Computed values

(11-20) Ca<sub>2</sub>AgAuAs<sub>2</sub> surface [P-6m2], 4.4 Å thick film / hybrid DFT (HSE06) (remark: doubtful: it includes the strain energy of another functional's geometry) / E<sub>surf</sub> 0.79 J/m²
(100) MnCo surface [Pmma], 7.8 Å thick film / DFT (r2SCAN) / E<sub>surf</sub> 3.20 J/m²
(10-10) MnGe surface [P6/mmm], 15.9 Å thick film / r2SCAN+rVV10 (remark: doubtful: it includes the strain energy of another functional's geometry) / E<sub>surf</sub> 1.55 J/m²
(11-20) CaZnOS surface [P6<sub>3</sub>mc], 5.6 Å thick film / DFT (r2SCAN) / E<sub>surf</sub> 0.86 J/m²
(100) ScPd<sub>2</sub>In<sub>7</sub> surface [I4/mmm], 6.8 Å thick film / DFT (r2SCAN) / E<sub>surf</sub> 0.86 J/m²
(101) Pt<sub>4</sub>AgCu<sub>5</sub> surface [P4/mmm], 8.1 Å thick film / DFT (PBEsol) / E<sub>surf</sub> 2.01 J/m²
(11-20) SrCu<sub>3</sub> surface [P6<sub>3</sub>/mmc], 10.4 Å thick film / DFT (PBEsol) / E<sub>surf</sub> 1.11 J/m²
(100) V-phase Sc<sub>2</sub>AlSi<sub>2</sub> surface, 9.8 Å thick film / TM (remark: doubtful: it includes the strain energy of another functional's geometry) / E<sub>surf</sub> 1.79 J/m²
VGe2O6 [C2/c], (001) surface, 7.8 Å film / hybrid DFT (HSE06) (remark: doubtful: it includes the strain energy of another functional's geometry) / E<sub>surf</sub> 1.37 J/m²
(100) BaLaAu<sub>4</sub> surface [I-4m2], 6.3 Å thick film / DFT (PBEsol) (remark: doubtful: the cell's symmetry or starting geometry may have kept it from a lower structure) / E<sub>surf</sub> 0.87 J/m²
Sr2MgBi2 [Cmc21], (100) surface, 9.7 Å film / TM (remark: doubtful: it includes the strain energy of another functional's geometry) / E<sub>surf</sub> 0.77 J/m²
HfAuIn [I4/mmm], (110) surface, 9.5 Å film / SOGGA (remark: doubtful: it includes the strain energy of another functional's geometry) / E<sub>surf</sub> 1.35 J/m²
(100) PtPb<sub>2</sub> surface [I4/mcm], 13.9 Å thick film / r2SCAN+SOC / E<sub>surf</sub> 0.26 J/m²
(001) Sc<sub>3</sub>GeTe<sub>2</sub> surface [Fddd], 18.0 Å thick film / PET-OMAD-S (machine-learned potential) / E<sub>surf</sub> 1.43 J/m²
(100) Zr<sub>2</sub>TiGeO<sub>8</sub> surface [Imm2], 9.9 Å thick film / DFT (PBEsol) / E<sub>surf</sub> 1.02 J/m²
(001) Sc<sub>6</sub>Ru<sub>5</sub>Sn surface [Immm], 6.8 Å thick film / HSEsol (remark: doubtful: it includes the strain energy of another functional's geometry) / E<sub>surf</sub> 2.53 J/m²